Computed values

formula  space group  system  method  result
SrTiV<sub>2</sub>O<sub>8</sub>  #147  using the SrGeV<sub>2</sub>O<sub>8</sub> cell parameters  r²SCAN  mean distance to the nearest neighbour 1.798 Å; mean distance from the Ti site to its 6 nearest neighbours 1.934 Å
NbPt<sub>2</sub>S<sub>4</sub>Se<sub>2</sub>  #12  6 GPa  r2SCAN+D3(BJ)  longest distance from Pt to its first shell of neighbours 2.525 Å; change in volume -10.19 %